Simulation summary

Within r²SCAN, Na migration by the interstitial mechanism in zinc-blende GaAs [F-43m] (path: the lowest for long-range travel, charge +1) (remark: this method missed its lab check) is found to have a migration volume (positive if pressure raises the barrier) of 5.5 Å³, a slope of the migration barrier with tensile biaxial strain in the (001) plane of -29 meV/%, a slope of the migration barrier with tensile strain under uniaxial stress along [110] (minimum over orientations) of -43 meV/% and a slope of the migration barrier with tensile strain under uniaxial stress along [110] (maximum over orientations) of 15 meV/%.

Within r²SCAN ΔSCF on r²SCAN+rVV10 geometries, a C atom (bonded to H, 2 C and Ru, and to Ru of the surface) of intact adsorbed (benzene)(1,3-cyclohexadiene)ruthenium on 0.25 ML O(hcp)/Ru(0001)-(2×2) (surface coverage 0.99 nm⁻²) (remark: its lab check passed, but had no case like this) is found to have a core-level C 1s binding energy (from the Fermi level, calibrated to one measured line) of 284.32 eV.

A Ga atom (bonded to 5 O; 3.00 Å from the defect) at interstitial H (charge -1; as a hydroxyl; nearest metals In at 2.7 Å, In at 2.7 Å, In at 2.9 Å, In at 3.0 Å and Ga at 3.0 Å) in amorphous oxide with a metal composition of In:Ga:Zn = 3:1:1 was studied in r²SCAN (remark: such values missed their lab check; a learned potential made the glass; metals trap two of the electrons, and in HSE06 such forms are almost never as stable as charge +1), where its quadrupole coupling C_Q of ⁷¹Ga equals -7.0 MHz and its field-gradient asymmetry η equals 0.68.

the gas-phase dissociation Ga(NHMe) → Ga + NHMe was studied in r²SCAN-D4//ωB97X-D3(BJ) (remark: not checked against measurements), where its bond dissociation energy at 0 K equals 3.21 eV.

Within RPBE//rev-vdW-DF2, I atom transfer from adsorbed AlI$_4$ to the Al-terminated Al$_3$Ta(110) surface, leaving AlI$_3$* (remark: this method puts whole depositions too far uphill; a bond is so stretched that an adsorbate may be little more than its pieces) is found to have a reaction energy (each species adsorbed separately) of -0.94 eV.

An O atom (bonded to 1 In, 1 Ga and 1 Zn; 3.94 Å from the defect) at an O vacancy (charge +2; the missing O was bonded to 3 In; nearest metals In at 2.2 Å, In at 2.9 Å, In at 3.0 Å, Zn at 3.1 Å and Ga at 3.6 Å) in amorphous In-Ga-Zn oxide (In:Ga:Zn = 2:1:2) was studied in r²SCAN (remark: not checked against measurements; a learned potential made the glass; without the cell's charged background, about 0.2 eV higher per unit of positive charge; with the core hole its sign may differ), where its initial-state O 1s binding-energy shift (relative to its element's mean in the defect-free film) equals 0.41 eV and its initial-state O 1s binding-energy shift (relative to the same atom without the defect) equals -0.04 eV.

Within r²SCAN+rVV10, a C atom (bonded to H, N and C, and to Si of the surface) of intact adsorbed pyrrole on bare CoSi2(111), ending in a Si-Co-Si trilayer (coverage 0.91 per nm²) is found to have a bond length C-H of 1.09 Å, a bond length C-N of 1.41 Å, a bond length C-C of 1.43 Å, a bond length C-Si (to the surface) of 2.14 Å and a height above the adsorbate-free surface's top heavy atom of 2.1 Å.

Within ωB97M-V/SMD//B3LYP-D4, Ge–O bond cleavage in Ge(OH)$_3$-OGe(OH)$_3$ (a cluster model of GeO$_2$) by HF together with H$_3$O⁺ in aqueous solution (3 extra explicit H2O, [preassociated etchant] = 1 M, associative mechanism) (remark: this method missed its lab check) is found to have an electronic energy of the reactant complex relative to the separated reactants of -63.0 kJ/mol, an electronic energy of the first transition state relative to the separated reactants (Ge-F forms) of -54.7 kJ/mol, an electronic energy of the first intermediate relative to the separated reactants (adduct) of -74.8 kJ/mol, an electronic energy of the second transition state relative to the separated reactants (H transfer) of -71.5 kJ/mol, an electronic energy of the second intermediate relative to the separated reactants (adduct) of -83.3 kJ/mol and an electronic energy of the third transition state relative to the separated reactants (Ge-O breaks) of -70.1 kJ/mol.

Within RPBE on rescaled r²SCAN geometries, O$_{i}$ diffusion in hexagonal WC [P$\bar{6}$m2] (remark: not checked against measurements; a lower path may have been missed) is found to have a migration barrier for diffusion in three dimensions (without zero-point energy) of 2.76 eV and a migration barrier for diffusion in three dimensions (with zero-point energy from r2SCAN) of 2.71 eV.

the aqueous species RuO$_2$(H$_2$O)$_4$²⁺ (octahedral triplet, two unpaired electrons) was studied in ωB97M-V/SMD//B3LYP-D4 with no outer waters, where its intrinsic atomic orbital charge on Ru equals 1.76 e, its mean intrinsic atomic orbital charge per water ligand equals 0.23 e, its mean intrinsic atomic orbital charge per oxo ligand equals -0.34 e, its intrinsic atomic orbital charge on the most positive H equals 0.463 e and its spin population on Ru equals 0.74.

dual cation-doped m-HfO$_2$ (P21/c) with La on 6.25% and Si on 3.12% of cation sites and charge-compensating vacancies on 1.56% of O sites (cell and ions relaxed to zero stress, single Hf$_{29}$La$_2$SiO$_{63}$ SQS cell) was studied in r²SCAN+rVV10 (remark: not checked against measurements), where its mean optical permittivity equals 4.48.

Within PBEsol on rescaled r²SCAN geometries, an unsupported (100) film with a thickness of 1.1 nm, made of cubic CoSi [P2$_1$3] (20-atomic-layer slab, Co/Si termination on both sides, each cut 0.87 Å above the adjacent Co/Si layer) (remark: this method missed its lab check on elements' work functions) is found to have a work function of 4.61 eV.

Within r²SCAN, an O atom (bonded to 2 In and 1 Ga; 2.86 Å from the defect) at an O vacancy holding two H (charge 0; as two H on metals; the missing O was bonded to 2 Ga and 1 Zn; nearest metals Ga at 1.9 Å, Zn at 2.1 Å, Ga at 2.2 Å, In at 3.4 Å and Ga at 3.7 Å) in low-density amorphous InGaZnO$_4$ (5.24 g/cm³) (remark: such values missed their lab check; a learned potential made the glass) is found to have a quadrupole coupling C_Q of ¹⁷O of 4.75 MHz and a field-gradient asymmetry η of 0.78.

Within r²SCAN ΔSCF on r²SCAN+rVV10 geometries, a C atom (bonded to H, O and 2 C) of intact adsorbed AlMe2(OiPr) on Ir(111) surface with a 1/4 ML (2×2) oxygen overlayer in fcc hollow sites (surface coverage 0.98 nm⁻²) (remark: not checked against measurements; at best metastable, as a reacted form is lower) is found to have a core-level C 1s binding-energy shift (relative to C bonded to H, O and 2 C in gaseous AlMe2(OiPr), after adding the adsorbate-free surface's work function) of -0.99 eV, an initial-state part of the C 1s shift (relative to C bonded to H, O and 2 C in gaseous AlMe2(OiPr), after adding the adsorbate-free surface's work function) of 1.05 eV and a final-state (screening) part of the C 1s shift (relative to C bonded to H, O and 2 C in gaseous AlMe2(OiPr), after adding the adsorbate-free surface's work function) of -2.04 eV.

Within rev-vdW-DF2, CH$_3$C adsorbed on Cu(111) (A = 0.9 nm²) is found to have a mean formation energy per adsorbate (7.8 per nm², against CH4(g) and H2(g)) of 2.98 eV and a mean formation energy per adsorbate (8.9 per nm², against CH4(g) and H2(g)) of 3.06 eV.

Within transition-state theory on ωB97M-V//r²SCAN+rVV10, the etch step (*O)3Si(CH3) + HF(g) → (*O)3SiF + CH4(g) (HF replacing CH3) on α-cristobalite SiO2(101) with 4.9 Si-CH3 per nm² (cell area 1.63 nm²) (remark: r2SCAN+rVV10 missed its lab check on barriers) is found to have a log10 of the rate of crossing the barrier in s⁻¹ (from the gas at 1 Torr, per free site, 25 °C) of -25.1, a log10 of the rate of crossing the barrier in s⁻¹ (from the gas at 1 Torr, per free site, 250 °C) of -13.3, a log10 of the rate of crossing the barrier in s⁻¹ (from the gas at 1 Torr, per free site, 600 °C) of -7.0, a log10 of the rate constant of crossing the barrier in s⁻¹ (from the adsorbed state, 25 °C) of -21.8, a log10 of the rate constant of crossing the barrier in s⁻¹ (from the adsorbed state, 250 °C) of -7.4 and a log10 of the rate constant of crossing the barrier in s⁻¹ (from the adsorbed state, 600 °C) of 0.2.

Within rev-vdW-DF2, the reaction chain-C6* → 2 CCC* on Al-terminated θ-CuAl2(001) (chain-C6: a chain of bare carbon atoms) (remark: this method missed its lab check; a much lower path may exist) is found to have an activation barrier from the adsorbed reactant of 1.63 eV.

Within r²SCAN ΔSCF on HSE06 geometries, an O atom (bonded to 2 Si at 1.69 to 1.70 Å and 1 Hf at 2.32 Å; 6.4 Å from the defect's centre; 0.6 Å into the amorphous SiO2 from the interface) at interstitial H (charge +1; 0.4 Å into the amorphous SiO2 from the interface) in a stack of (001)-oriented monoclinic HfO$_2$ on amorphous SiO$_2$ (remark: atoms' shifts narrowly missed their lab check; one small model of the interface) is found to have a core-level O 1s binding-energy shift (relative to the same atom without the defect) of 0.20 eV.

An ordered monolayer of the thiol C12H26S (R-SH → RS* + ½ H2, R = dodecyl) on bare Au(111) (4.58 molecules per nm², 1 per cell) was studied in r²SCAN+rVV10 on rev-vdW-DF2 geometries (remark: this kind of calculation missed its lab check; without the metal adatoms that real thiolates bind; such changes were mostly too negative; without the herringbone reconstruction), where its change in work function on coating equals -1.32 eV.

Within r²SCAN-D4//ωB97X-D3(BJ), the gas-phase ion-pair formation e⁻ + SiMe(NHMe) → SiMe⁻ + NHMe⁺ (rearranged) + e⁻ (remark: not checked against measurements) is found to have a thermochemical threshold energy at 0 K of 9.27 eV.

hexagonal BaPdAs [P$\bar{6}$m2] (DFT-r2SCAN optimised crystal structure) was studied in r²SCAN + Boltzmann transport with a constant mean free path (remark: not checked against measurements; without dispersion, so weakly bound layers or chains may lie too far apart), where its transverse orbital magnetoresistance Δρ/ρ (averaged over three axes, with field times mean free path at 100 T nm) equals 0.19 %, its transverse orbital magnetoresistance Δρ/ρ (averaged over three axes, with field times mean free path at 1000 T nm) equals 13 %, its longitudinal orbital magnetoresistance Δρ/ρ (averaged over three axes, with field times mean free path at 100 T nm) equals 0.091 % and its longitudinal orbital magnetoresistance Δρ/ρ (averaged over three axes, with field times mean free path at 1000 T nm) equals 2.9 %.

a free-standing (101) slab of tetragonal (P42/nmc) ZrO$_2$ with 6 cation layers (indexing cell: 3.6 × 3.6 × 5.2 Å, surfaces: bare, defects per 45 Å² cell: 1 Sr_Zr and 1 V_O, dopant position: outermost cation layer) was studied in r²SCAN on r²SCAN+rVV10 geometries (remark: the same calculation in r2SCAN+rVV10 missed its lab check; the doped film is only metastable with the dopants in the middle), where its segregation energy from the film's middle (negative if favorable) equals -1.883 eV per Sr.

Within harmonic transition-state theory on r²SCAN+rVV10//rev-vdW-DF2, the dissociation of CH$_3$C* into CH$_3$* and C* on Si-terminated RhSi(011) (MnP structure, lattice parameters b < a < c) (remark: the same calculation in rev-vdW-DF2 missed its lab check on barriers) is found to have a log10 of the forward rate constant in s⁻¹ (200 °C) of -5.8, a log10 of the forward rate constant in s⁻¹ (300 °C) of -2.4, a log10 of the forward rate constant in s⁻¹ (400 °C) of 0.0 and a log10 of the backward rate constant in s⁻¹ (300 °C, per site at unit coverages) of -3.1.

1,2,4-triazole adsorbed on hydroxylated anatase TiO2(001), with 4.7 terminal OH per nm² (coverage 0.78 × 10¹⁴ cm⁻², molecular state) was studied in r²SCAN+rVV10 (remark: the real surface's reconstruction is left out), where its deformation energy of the surface equals 0.80 eV, its deformation energy of the adsorbate equals 0.06 eV, its interaction energy of the deformed adsorbate and surface equals -1.99 eV and its nonlocal dispersion term of the adsorption energy equals -0.29 eV.